Simulation summary

compound  symmetry  functional  remark  calculated least direct gap [eV]
PuSmRb₂Te₄  P2/m, No. 10  HSE06  4f levels left out  1.92